DFT results

LDA run on BaRuAs (P4/nmm) finished: E_f = -0.69 eV per atom
HSE06 run on WMnFeAl (F-43m), +2% biaxial strain in the (001) plane (remark: doubtful) finished: computed energy gap = 0.24 eV
r²SCAN+D3(BJ) run on In2Sb2TeSe5 (Pm) finished: volume = 27.4 Å³ per atom
HISS run on Ni2AuSi (P4/mmm), on the lattice of Ni2AuGa finished: computed energy gap = 0.00 eV
r²SCAN+rVV10 run on AlPt (P4/mmm) (remark: doubtful) finished: ⟨vF⟩ = 9.987 10⁵ m/s
r2SCAN run on Hg2Zn3STe4 (R3m) finished: volume = 29.3 Å³ per atom
PET-OMAD-S (machine-learned potential) run on Ti2MoCN2 (I4/mmm) finished: volume = 9.6 Å³ per atom
HSE06 run on La2NiPdMn2Ge4 (C222) finished: computed energy gap = 0.00 eV